{"formula": "wurtzite AlN(0001) thin film sandwiched between RuAl(110) electrodes under short-circuit conditions", "case": "8 cation planes thick, CsCl-type RuAl strained to fit the film, abrupt single-domain model", "xc": "RPBE on r²SCAN+rVV10 geometries", "remark": "the same calculation in HSE06 missed its lab check; the electrode is strained by up to 6.2%; an electrode reconstructed", "electron barrier height for polarization directed away from the interface [eV]": 2.28, "electron barrier Φ_e at the interface with positive bound polarization charge [eV]": 2.60, "hole Schottky barrier height with polarization pointing away from the interface [eV]": 2.07, "hole Schottky barrier height with polarization pointing toward the interface [eV]": 1.75}
{"formula": "a shorted capacitor of polar (Pca21) HfO2 (001) between Ir(111) electrodes", "case": "8 cation planes thick, fcc Ir strained to fit the film, abrupt single-domain model, polarization counted from cubic fluorite", "xc": "LDA on r²SCAN+rVV10 geometries", "remark": "the same calculation in HSE06 missed its lab check; the electrode is strained by up to 6.4%", "electron barrier height for polarization directed away from the interface [eV]": 2.45, "electron barrier Φ_e at the interface with positive bound polarization charge [eV]": 2.49, "hole Schottky barrier height with polarization pointing away from the interface [eV]": 1.85, "hole Schottky barrier height with polarization pointing toward the interface [eV]": 1.81}
{"formula": "a shorted capacitor of tetragonal (P4mm) BaTiO3 (001) between VO2-ended SrVO3(001) electrodes", "case": "17 cation planes thick, ending in BaO, cubic perovskite SrVO3 strained to fit the film, abrupt single-domain model", "xc": "RPBE on r²SCAN+rVV10 geometries", "remark": "the same calculation in HSE06 missed its lab check; carriers spilled into the film in r2SCAN+rVV10, so barriers and fields reflect a pinned band edge, not the interface", "electron barrier height for polarization directed away from the interface [eV]": 0.41, "electron barrier Φ_e at the interface with positive bound polarization charge [eV]": -0.16, "hole Schottky barrier height with polarization pointing away from the interface [eV]": 1.49, "hole Schottky barrier height with polarization pointing toward the interface [eV]": 2.05}
{"formula": "hexagonal wurtzite ZnO(0001) slab between the N-terminated (111) surfaces of two TaN electrodes shorted together", "case": "8 cation planes thick, rock-salt TaN strained to fit the film, abrupt single-domain model", "xc": "PBEsol with a finer k-mesh on r²SCAN+rVV10 geometries", "remark": "the same calculation in HSE06 missed its lab check; an electrode reconstructed; sensitive to the k-mesh; carriers spilled into the film in r2SCAN+rVV10, so barriers and fields reflect a pinned band edge, not the interface", "electron barrier height for polarization directed away from the interface [eV]": -0.83, "electron barrier Φ_e at the interface with positive bound polarization charge [eV]": -0.24, "hole Schottky barrier height with polarization pointing away from the interface [eV]": 1.54, "hole Schottky barrier height with polarization pointing toward the interface [eV]": 0.95}
{"formula": "a shorted capacitor of wurtzite Al0.67Sc0.33N (0001) between Ti-ended TiN(111) electrodes", "case": "6 cation planes thick, ordered alloy with zigzag chains of the rarer cation, rock-salt TiN strained to fit the film, abrupt single-domain model", "xc": "r²SCAN+rVV10", "remark": "the same calculation in HSE06 missed its lab check; the electrode is strained by up to 5.6%; the film is so thin that its interfaces distort its middle", "electron barrier height for polarization directed away from the interface [eV]": 0.40, "electron barrier Φ_e at the interface with positive bound polarization charge [eV]": 1.79, "hole Schottky barrier height with polarization pointing away from the interface [eV]": 2.85, "hole Schottky barrier height with polarization pointing toward the interface [eV]": 1.47}
{"formula": "short-circuited TiN(001)/PbTiO3(001)/TiN(001) heterostructure with PbTiO3 in the tetragonal P4mm phase", "case": "17 cation planes thick, ending in TiO2, rock-salt TiN strained to fit the film, abrupt single-domain model", "xc": "TASK on r²SCAN+rVV10 geometries", "remark": "the same calculation in HSE06 missed its lab check; the electrode is strained by up to 8.1%; sensitive to the k-mesh; carriers spilled into the film in r2SCAN+rVV10, so barriers and fields reflect a pinned band edge, not the interface", "electron barrier height for polarization directed away from the interface [eV]": -0.01, "electron barrier Φ_e at the interface with positive bound polarization charge [eV]": -0.37, "hole Schottky barrier height with polarization pointing away from the interface [eV]": 2.46, "hole Schottky barrier height with polarization pointing toward the interface [eV]": 2.82}
{"formula": "a shorted capacitor of tetragonal (P4mm) PbTiO3 (001) between Cr(001) electrodes", "case": "17 cation planes thick, ending in PbO, bcc Cr strained to fit the film, abrupt single-domain model", "xc": "PBEsol on r²SCAN+rVV10 geometries", "remark": "the same calculation in HSE06 missed its lab check; carriers spilled into the film in r2SCAN+rVV10, so barriers and fields reflect a pinned band edge, not the interface", "electron barrier height for polarization directed away from the interface [eV]": -0.14, "electron barrier Φ_e at the interface with positive bound polarization charge [eV]": 0.01, "hole Schottky barrier height with polarization pointing away from the interface [eV]": 1.85, "hole Schottky barrier height with polarization pointing toward the interface [eV]": 1.69}
{"formula": "wurtzite AlN(0001) capacitor with short-circuited Rh(001) electrodes", "case": "8 cation planes thick, fcc Rh strained to fit the film, abrupt single-domain model", "xc": "PBEsol with a finer k-mesh on r²SCAN+rVV10 geometries", "remark": "the same calculation in HSE06 missed its lab check", "electron barrier height for polarization directed away from the interface [eV]": 2.76, "electron barrier Φ_e at the interface with positive bound polarization charge [eV]": 2.73, "hole Schottky barrier height with polarization pointing away from the interface [eV]": 1.46, "hole Schottky barrier height with polarization pointing toward the interface [eV]": 1.50}
{"formula": "shorted HfO2-based FeCAP (Pca21 phase, (001) orientation) with CoSi2(001) electrodes terminated by cobalt", "case": "8 cation planes thick, fluorite-type CoSi2 strained to fit the film, abrupt single-domain model, polarization counted from cubic fluorite", "xc": "PBEsol on r²SCAN+rVV10 geometries", "remark": "the same calculation in HSE06 missed its lab check; the electrode is strained by up to 5.6%", "electron barrier height for polarization directed away from the interface [eV]": 1.70, "electron barrier Φ_e at the interface with positive bound polarization charge [eV]": 2.82, "hole Schottky barrier height with polarization pointing away from the interface [eV]": 2.75, "hole Schottky barrier height with polarization pointing toward the interface [eV]": 1.64}
{"formula": "a shorted capacitor of polar (Pca21) Hf0.5Zr0.5O2 (001) between Mo(110) electrodes", "case": "10 cation planes thick, ordered alloy, bcc Mo strained to fit the film, abrupt single-domain model, polarization counted from cubic fluorite", "xc": "TASK on r²SCAN+rVV10 geometries", "remark": "the same calculation in HSE06 missed its lab check", "electron barrier height for polarization directed away from the interface [eV]": 1.95, "electron barrier Φ_e at the interface with positive bound polarization charge [eV]": 1.76, "hole Schottky barrier height with polarization pointing away from the interface [eV]": 3.38, "hole Schottky barrier height with polarization pointing toward the interface [eV]": 3.58}
{"formula": "shorted metal-ferroelectric-metal structure of Pca2_1 ZrO2(001) with C-terminated TaC(111) as top and bottom electrodes", "case": "8 cation planes thick, rock-salt TaC strained to fit the film, abrupt single-domain model, polarization counted from cubic fluorite", "xc": "PBEsol with a finer k-mesh on r²SCAN+rVV10 geometries", "remark": "the same calculation in HSE06 missed its lab check; an electrode reconstructed", "electron barrier height for polarization directed away from the interface [eV]": 1.72, "electron barrier Φ_e at the interface with positive bound polarization charge [eV]": 1.75, "hole Schottky barrier height with polarization pointing away from the interface [eV]": 2.17, "hole Schottky barrier height with polarization pointing toward the interface [eV]": 2.14}
{"formula": "wurtzite Al0.67Sc0.33N(0001) capacitor with short-circuited Pt(111) electrodes", "case": "8 cation planes thick, ordered alloy with zigzag chains of the rarer cation, at -1% biaxial strain, fcc Pt strained to fit the film, abrupt single-domain model", "xc": "PBEsol with a finer k-mesh on r²SCAN+rVV10 geometries", "remark": "the same calculation in HSE06 missed its lab check", "electron barrier height for polarization directed away from the interface [eV]": 1.65, "electron barrier Φ_e at the interface with positive bound polarization charge [eV]": 1.99, "hole Schottky barrier height with polarization pointing away from the interface [eV]": 1.31, "hole Schottky barrier height with polarization pointing toward the interface [eV]": 0.97}